First-principles data

At the LDA level, orthorhombic Zr₃W₃Ir₂ (Pmm2) shows a density of states within about 0.2 eV of the Fermi energy of 0.704 states/eV per atom.
At the r²SCAN level, rhombohedral BaHfP₂ (R-3m) shows a density of states within about 0.2 eV of the Fermi energy of 0.132 states/eV per atom.
At the PBEsol+SOC level, Ti3NiTe6 (R-3) shows a density of states within about 0.2 eV of the Fermi energy of 0.642 states/eV per atom.
At the HSE06 level, tetragonal PdCuSn₄ (P4/mmm) (uniaxial strain ∥ [001]: +1.5%, transverse dimensions constant) shows a density of states within about 0.2 eV of the Fermi energy of 0.338 states/eV per atom, a strain energy of 1.940 meV per atom and a uniaxial stress (tension positive) of 1.853 GPa.
According to r²SCAN, Co3N (P6322) (-1.6% biaxial strain in the (10-10) plane) has a density of states within about 0.2 eV of the Fermi energy of 0.917 states/eV per atom, a spin polarisation near the Fermi level of -64.14 % and a largest atomic spin magnetic moment of 1.306 μ_B.
According to LDA, SrO4 (C2/c) (+3.6% shear strain between [100] and [010]) has a density of states within about 0.2 eV of the Fermi energy of 0.982 states/eV per atom, a strain energy of 1.076 meV per atom and a shear stress of 0.889 GPa.
At the r²SCAN level, Al2GaP2As (I4mm) shows a density of states within about 0.2 eV of the Fermi energy of 0.383 states/eV per atom.
According to PBEsol, monoclinic Ni₃Sn₄ (C2/m) (uniaxial strain ε = -3.6% along [100]) (remark: doubtful: the average over energy may be far from the value at the Fermi level itself, and can even change the other way) has a density of states within about 0.2 eV of the Fermi energy of 0.405 states/eV per atom.
According to r²SCAN+rVV10, cubic Cr₃Mo₅ (Im-3m) has a density of states within about 0.2 eV of the Fermi energy of 0.565 states/eV per atom.
At the optB88-vdW level, monoclinic W₂Co₂NiRh (C2) (-0.8% (001) biaxial strain) shows a density of states within about 0.2 eV of the Fermi energy of 1.018 states/eV per atom.
At the PBEsol level, tetragonal CaZnBiSb (I4/mmm) shows a density of states within about 0.2 eV of the Fermi energy of 0.212 states/eV per atom.
According to vdW-DF-cx, tetragonal LaCoAl₆ (P4/mmm) has a density of states within about 0.2 eV of the Fermi energy of 0.419 states/eV per atom.
At the LDA level, hexagonal TiAuAl (P6₃/mmc) (+0.75% (10-10) biaxial strain) shows a density of states within about 0.2 eV of the Fermi energy of 0.964 states/eV per atom.
At the LDA level, InGa2BSb4 (R3m) (at 2 GPa) shows a density of states within about 0.2 eV of the Fermi energy of 0.069 states/eV per atom.
According to r²SCAN, orthorhombic YLuAu₆ (Pmm2) has a density of states within about 0.2 eV of the Fermi energy of 0.316 states/eV per atom.
At the PBEsol+SOC level, tetragonal Ba₂Ni₃Sb₂O₂ (I4/mmm) shows a density of states within about 0.2 eV of the Fermi energy of 0.662 states/eV per atom and a maximum absolute site-resolved orbital moment m_orb of 0.106 μ_B.
According to r²SCAN, LiMgLa2Co2Si4 (C222) (remark: doubtful: the run may have ended in a false, metastable or unconverged electronic or spin state) has a density of states within about 0.2 eV of the Fermi energy of 0.380 states/eV per atom, a spin polarisation near the Fermi level of -27.62 % and a largest atomic spin magnetic moment of 1.715 μ_B.
At the MS-B86bl level, monoclinic Pd₃Pb₄ (C2/m) shows a density of states within about 0.2 eV of the Fermi energy of 0.438 states/eV per atom.
At the HSE03 level, YFeC2 (P4/nmm) (on the lattice of LuFeC2) shows a density of states within about 0.2 eV of the Fermi energy of 0.314 states/eV per atom, a spin polarisation near the Fermi level of 9.65 % and a largest atomic spin magnetic moment of 2.053 μ_B.
According to HSE06, orthorhombic Au₅Al₃ (Cmmm) has a density of states within about 0.2 eV of the Fermi energy of 0.178 states/eV per atom.
At the BEEF-vdW level, tetragonal Co₅Al (P4/mmm) (with the lattice vectors of Pt₅Al) shows a density of states within about 0.2 eV of the Fermi energy of 1.366 states/eV per atom, a spin polarisation near the Fermi level of -74.97 % and a largest atomic spin magnetic moment of 1.903 μ_B.
According to MVS, tetragonal Pt₂SeS (P4/mmm) has a density of states within about 0.2 eV of the Fermi energy of 0.463 states/eV per atom and a mean Fermi speed of 10.78 10⁵ m/s.
According to optB86b-vdW+U, MoSe3 (Cmcm) has a density of states within about 0.2 eV of the Fermi energy of 0.501 states/eV per atom.
According to r²SCAN, orthorhombic Ba₃Ni₂O₅ (Cmmm) (with the lattice vectors of Sr₃Ni₂O₅) has a density of states within about 0.2 eV of the Fermi energy of 0.409 states/eV per atom and a largest atomic spin magnetic moment of 0.001 μ_B.
At the LAK level, tetragonal Ag₈Pb (I4/mmm) shows a density of states within about 0.2 eV of the Fermi energy of 0.215 states/eV per atom.
At the PBEsol level, tetragonal Ni₅GaP (P4/mmm) (-1.6% (100) biaxial strain) shows a density of states within about 0.2 eV of the Fermi energy of 0.180 states/eV per atom, a strain energy of 6.077 meV per atom and a mean in-plane stress (negative in compression) of -5.627 GPa.
According to AM05, Mg2Cu (Fm-3m) has a density of states within about 0.2 eV of the Fermi energy of 0.459 states/eV per atom and a mean Fermi speed of 9.712 10⁵ m/s.
Experimentally, USb2 (P4/nmm) has an ordered moment of 1.9 μB (ZrSiS type, for U). At the PBEsol level, tetragonal uranium diantimonide (P4/nmm) (remark: not the ground state) shows a density of states within about 0.2 eV of the Fermi energy of 2.628 states/eV per atom, a largest atomic spin magnetic moment of 1.700 μ_B and a relative total energy (Pnma phase taken as zero) of -37.60 meV per atom.
At the MVS level, monoclinic Cu₄AgAl (C2/m) shows a density of states within about 0.2 eV of the Fermi energy of 0.281 states/eV per atom.
According to PBEsol, orthorhombic ScCu₃O₆ (Cmmm) (uniaxial strain ∥ [010]: -1.5%, transverse dimensions constant) has a density of states within about 0.2 eV of the Fermi energy of 0.671 states/eV per atom, a strain energy of 2.658 meV per atom and a uniaxial stress (tension positive) of -5.137 GPa.
According to r²SCAN+rVV10, rhombohedral Sn₅SiC₄ (R3m) has a density of states within about 0.2 eV of the Fermi energy of 0.346 states/eV per atom.
At the WC level, tetragonal Ta₅Cr₃ (P4/mmm) (with the lattice vectors of Ta₅Mo₃) shows a density of states within about 0.2 eV of the Fermi energy of 1.266 states/eV per atom.